At the RPBE + transition-state theory with a kT/h prefactor level, dangling bond on a silicon atom with two Si and one O nearest neighbors, in the vicinity of the HfSiO₄/Si(001) interface (0.6 Å into the Si from interface 2, the lower (001) face of Si against HfSiO4, total charge 0, reaction: Si-H + H2O → Si-OH + H2) (remark: one path at one site in one model; not checked against measurements) shows a log10(kf/s⁻¹) with zero-point energy correction at 125 °C of -3.7, a log10(kf/s⁻¹) with zero-point energy correction at 400 °C of 3.3, a log10(k_reverse [s⁻¹]) at 125 °C, incl. ZPE of -5.1 and a log10(k_reverse [s⁻¹]) at 400 °C, incl. ZPE of 2.5.
At the HISS + transition-state theory with a kT/h prefactor level, a regular aluminum–oxygen bond near the interface of SiO₂ on the polar faces of Al₀.₂₅Ga₀.₇₅N (0.1 Å into the amorphous SiO2 from interface 1, the metal face, (0001), of Al0.25Ga0.75N against SiO2, total charge 0, reaction: Al-O + H2O → Al-OH + H-O) (remark: one path at one site in one model; may include a change elsewhere in the stack; not checked against measurements) shows a log10(kf/s⁻¹) with zero-point energy correction at 125 °C of -17.5 and a log10(kf/s⁻¹) with zero-point energy correction at 400 °C of -4.9.